Compound & Symmetry & System & Theory & Remark & Work function [eV] & observed \\
\hline
L10 FeNi & - & (1 1 0) surface plane, 8.7 Å film & DFT-PBEsol & - & 4.7 & - \\
GeBi2Te4 & - & neutral Te-on-Bi antisite in a sheet, under +1% of biaxial strain in its plane, 28-atom cell & PW91 & - & 4.4 & - \\
inverse Heusler RuMn$_2$Si & - & (1 1 0) surface plane, 8.1 Å film & DFT (r2SCAN) & doubtful & 4.7 & - \\
Li2AuGa & F-43m & (110) surface, 8.7 Å film & r²SCAN+D3(BJ) & - & 3.9 & - \\
manganese(II) molybdate & P2/c & (0 0 1) surface plane, 7.1 Å film & DFT (LDA) & not the ground state & 5.2 & - \\
ε-Ag3Sn & Pmmn & (100) surface, 7.2 Å film & DFT-PBEsol & - & 4.5 & - \\
IrRu & P$\bar{6}$m2 & (11$\bar{2}$0) surface plane, 4.1 Å film & DFT-PBE & - & 4.9 & - \\
CoSi & - & (001) film, about 9 Å thick, with Pd for the outermost Co & DFT (r2SCAN) & - & 4.6 & - \\
Hg$_2$Na & - & (10$\bar{1}$0)-oriented film, about 14 Å thick, with Ag for the outermost Hg & BLYP & - & 3.5 & - \\
hcp metallic silver & P6$_3$/mmc & (0001) surface plane, 9.6 Å film & PW91 & - & 4.4 & Ag (Fm-3m): work function 4.6 eV \\
PbTl$_3$ & P6$_3$/mmc & (0001) surface plane, 8.4 Å film & rev-vdW-DF2 & - & 3.9 & - \\
Au$_2$Mn & I4/mmm & (0 0 1) surface plane, 8.7 Å film & DFT (r2SCAN) & - & 4.7 & - \\